Calculated properties

According to r2SCAN ΔSCF on r2SCAN+rVV10 geometries, a surface Al atom (bonded to F and 4 O, and to Br of the adsorbate; 1.8 Å below the adsorbate-free surface's top heavy atom) beside intact adsorbed HBr on Al<sub>2</sub>O<sub>3</sub> (amorphous, 7.2 surface F per nm²) (coverage 0.90 per nm²) (remark: its lab check passed, but had no case like this; one small patch, and a learned potential made the glass; the surface is metastable, as it has a lower form; a bond of the surface opens) has a core-level Al 2p3/2 binding-energy shift (relative to the substrate's own line) of 0.66 eV, an initial-state part of the Al 2p3/2 shift (relative to the substrate's own line) of 0.63 eV and a final-state (screening) part of the Al 2p3/2 shift (relative to the substrate's own line) of 0.03 eV.